With r²SCAN+rVV10, we obtain for La2O3(0001) covered by Ni(111) (remark: this method failed a lab check: a work of adhesion's change between two substrates) a work of separation of 1.38 J/m2, a work of adhesion (lesser of the work of separation and twice the metal surface energy) of 1.38 J/m2 and a wetting angle of 116 °.